Calculated properties

| Crystal | Symmetry | Method | Position of the reflectivity dip [nm] | R_min at the reflectivity dip [%] |
|---|---|---|---|---|
| Mg4RhPdSi2 | P-6m2 | r²SCAN | 740 | 47 |
| HoAsS | Pnma | r²SCAN | 420 | 32 |